- PtCu0.75Fe2.25 [Pm-3m, cubic], random mixed crystal: r2SCAN mixing energy 9.6 meV/atom, interaction parameter 0.068 eV per shared site, net spin moment 1.80 μB/atom, density 11.77 g/cm³, volume above Vegard's law 0.2 %
- Gd0.875Bi0.125VO4 [I41/amd], random alloy: r2SCAN mixing energy 0.6 meV/atom, interaction parameter 0.034 eV per shared site, density 5.58 g/cm³, volume above Vegard's law 0.0 %
- CrxV1−xB (x = 0.5) [Cmcm, orthorhombic], random mixed crystal: r2SCAN mixing energy 2.1 meV/atom, interaction parameter 0.017 eV per shared site, density 6.02 g/cm³, volume above Vegard's law -0.3 %
- ScS1−xAsx (x = 0.767) [Fm-3m, cubic], random mixed crystal: r2SCAN mixing energy -26.0 meV/atom, interaction parameter -0.291 eV per shared site, density 4.59 g/cm³, volume above Vegard's law 0.3 %
- FexSn1−xPt3 (x = 0.25) [Pm-3m, cubic], random mixed crystal: r2SCAN mixing energy 9.2 meV/atom, interaction parameter 0.197 eV per shared site, density 17.96 g/cm³, volume above Vegard's law 0.2 %
- AlxHf1−xB2 (x = 0.75) [P6/mmm, hexagonal], random mixed crystal: r2SCAN mixing energy 69.5 meV/atom, interaction parameter 1.112 eV per shared site, density 5.37 g/cm³, volume above Vegard's law 1.3 %
- CuWxMo1−xO4 (x = 0.875) [P-1, triclinic], random mixed crystal: r2SCAN mixing energy 0.2 meV/atom, interaction parameter 0.013 eV per shared site, net spin moment 0.00 μB/atom, density 7.47 g/cm³, volume above Vegard's law 0.0 %
- GexMg1−xTe (x = 0.867) [R3m, rhombohedral], random mixed crystal: r²SCAN+rVV10 mixing energy 15.2 meV/atom, interaction parameter 0.262 eV per shared site, density 5.96 g/cm³, volume above Vegard's law -0.1 %
- ZnxCd1−xTiO3 (x = 0.75) [R-3, rhombohedral], random mixed crystal: r2SCAN mixing energy 11.1 meV/atom, interaction parameter 0.295 eV per shared site, density 5.38 g/cm³, volume above Vegard's law 0.2 %
- Mo0.25Nb0.75Se2 [P63/mmc], random alloy: r²SCAN+rVV10 mixing energy 11.2 meV/atom, interaction parameter 0.180 eV per shared site, net spin moment 0.12 μB/atom, density 6.33 g/cm³, volume above Vegard's law -0.5 %
- GexFe1−xSe2 (x = 0.75) [I-42d, tetragonal], random mixed crystal: r²SCAN+rVV10 mixing energy 31.3 meV/atom, interaction parameter 0.500 eV per shared site, density 4.86 g/cm³, volume above Vegard's law 0.0 %
- CdGe(As1−xPx)2 (x = 0.896) [I-42d, tetragonal], random mixed crystal: r²SCAN+rVV10 mixing energy 1.7 meV/atom, interaction parameter 0.036 eV per shared site, density 4.73 g/cm³, volume above Vegard's law 0.0 %